BaAu2GaAl (No. 129), (100) face, 9.2 Å slab
functional: OFR2
remark: doubtful: it includes the strain energy of another functional's geometry
surface energy: 0.8 J/m2

HfZrBi (No. 62), (100) face, 11.2 Å slab
functional: BLYP
work function: 2.3 eV

Co2Pt2NiAl5 (Amm2)
functional: DFT-r2SCAN
calculated band gap: 0.0 eV

Bi2Sb4SeTe8 (No. 12), atomically thin sheet, 1L
functional: HSE06+D3(BJ)
calculated smallest direct gap: 1.337 eV
hole mass (harmonic mean over directions): 0.409 m_e

MgCu2SiS3Se (No. 8), chlorine substituting for sulfur (Cl(S)) (site 1 of 2), 1 of 15 replaced
functional: r²SCAN+D4
remark: doubtful: it includes the strain energy of another functional's geometry
substitution energy: 1.3 eV

AuCu3 (No. 47), neutral gold antisite on the copper site (Au(Cu)) (next to 4 Au and 8 Cu), calculated in a cell of 32 atoms
functional: DFT-r2SCAN
mean outward shift of the defect site's first shell of neighbours: 0.060 Å
largest shift of a host atom: 0.118 Å

In2Al3P5 (R3m), (11-20) surface, 8.0 Å film
functional: optB88-vdW
ionization energy: 5.7 eV

CuSnSbSe3 (No. 11), (110) face, 10.7 Å slab
functional: DFT-HSE06
ionization energy: 5.2 eV

Rb2Te5 (No. 12), (110) face, 13.5 Å slab
functional: r²SCAN+SOC
remark: doubtful: it includes the strain energy of another functional's geometry
surface energy: 0.1 J/m2

Li2IrI6 (No. 162)
functional: SCAN+rVV10
remark: doubtful: a missing or small moment may come from starting with too little spin, or none
calculated band gap: 0.0 eV

Rb5NaO2Te (P4/mmm), neutral O vacancy, 36-atom cell
functional: DFT-r2SCAN
calculated widest gap near the Fermi level: 0.397 eV
calculated gap between filled and empty levels: 0.397 eV

chalcopyrite ZnSiP2 (No. 122), calcium substituting for zinc (Ca(Zn)), 1 of 8 replaced
functional: DFT-HSE06
calculated widest gap near the Fermi level: 1.967 eV
calculated gap between filled and empty levels: 1.967 eV
measured: undoped ZnSiP2 (chalcopyrite, I-42d): band gap 2.07 eV (298 K, pseudodirect, possibly indirect)

CdZn2S2Se (No. 8), silver substituting for cadmium (Ag(Cd)) (next to 4 S), 1 of 6 replaced
functional: DFT-r2SCAN
lattice constant a: 6.861 Å
lattice constant b: 3.961 Å
lattice constant c: 19.87 Å
mean distance from the doped site to its 4 nearest neighbours: 2.487 Å
change in volume per atom: -0.661 %

Ca2Pt2GaSn3 (Cm), neutral Ca-on-Pt antisite (next to 3 Ca, 2 Ga and 4 Sn), 32-atom cell, from the pure elements
functional: DFT-PBEsol
remark: doubtful
defect formation energy: 2.8 eV

TaW3S3Se5 (No. 1), bismuth substituting for tungsten (Bi(W)) (next to 1 S and 5 Se), 1 of 6 replaced
functional: PET-OMat-S (machine-learned potential)
remark: doubtful: it includes the strain energy of another functional's geometry
substitution energy: 4.8 eV

RhAl2 (No. 189), (10-10) face, 18.4 Å slab
functional: optB88-vdW
work function: 4.8 eV